Calculated properties

1. Be2Fe5P in #46: r2SCAN total magnetic moment per atom 1.44 μB/atom